r2SCAN+rVV10 with HSE06 band edges gives R-3m Ba3Nb2O8(0001) on Fm-3m SnF3(111) a valence band step from SnF3 to Ba3Nb2O8 of -0.57 eV and a conduction band step from SnF3 to Ba3Nb2O8 of 1.65 eV.

HSE06 + spin-orbit coupling gives Ge/Si0.96875Sn0.03125 on Si0.5Ge0.5(001) a conduction band step from Ge to Si0.96875Sn0.03125 of -0.607 eV, a valence band step from Si0.96875Sn0.03125 to Ge of 0.749 eV, a calculated band gap E_g of Ge of 0.681 eV and a calculated band gap E_g of Si0.96875Sn0.03125 of 0.824 eV.

r2SCAN+rVV10 predicts that sodium lutetium sulfide (10-14) covered by aluminum antimonide (100) has a work of separation (WoS) of 0.50 J m⁻², a minimum interfacial distance of 2.32 angstrom and an interface dipole of 1.70 eV.

r2SCAN meta-GGA predicts that largely disordered AlIr on top of a-ZrO2, interfacial oxygen 2 nm⁻² (remark: a learned potential made the glass) has a Φ_m of the separated electrode of 4.887 eV and an unrelaxed W_sep of 4.222 J m⁻².

r2SCAN+rVV10 with HSE06 band edges predicts that a SnSb2Te4(0001)/titanium disulfide (0001) stack has a valence band step from TiS2 to SnSb2Te4 of 0.44 eV and a conduction band step from TiS2 to SnSb2Te4 of 0.04 eV.

r2SCAN meta-GGA gives amorphous Si0.9Mg0.1O1.9 on Si (remark: a learned potential made the glass; this method failed its lab check) a mass density of the insulator of 2.335 g/cc and an insulator's high-frequency relative permittivity ε_∞ of 2.215.

r2SCAN+rVV10 gives a bilayer of TaNi2Te3 an interlayer normal stiffness of 54.7 GPa/nm, an interlayer shear stiffness of 15.3 GPa/nm and a z_min(upper-layer nuclei) − z_max(lower-layer nuclei) of 3.131 angstrom.

r2SCAN+rVV10 predicts that iridium(001) on top of yttrium fluoride (111) (remark: this method failed a lab check: a work of adhesion's change between two substrates) has an interfacial cleavage energy of 0.67 J m⁻², a W_adh (upper limit 2 × metal surface energy) of 0.67 J m⁻² and an equilibrium wetting angle θ_eq of 144 °.

r2SCAN with HSE06 band edges gives GdSi on Si(001), with segregated Pt (remark: this method failed its lab check; 4f levels left out) an n-type Schottky barrier of 0.40 eV and a p-type Schottky barrier of 0.72 eV.

r2SCAN+rVV10 predicts that InGaP2(100) [zincblende (110)] covered by chromium aluminum carbide (0001) (remark: this method failed a lab check: work of separation) has a work of separation (WoS) of 3.17 J m⁻².

r2SCAN+rVV10 gives platinum(001) on top of zinc metatitanate (10−14) (remark: this method failed a lab check: a work of adhesion's change between two substrates) an interfacial cleavage energy of 1.21 J m⁻², a W_adh (upper limit 2 × metal surface energy) of 1.21 J m⁻² and an equilibrium wetting angle θ_eq of 121 °.

r2SCAN meta-GGA gives W3Pt on top of a-Al2O3 (remark: a learned potential made the glass; this method failed a lab check: effective work function on HfO₂) an EWF of 4.565 eV.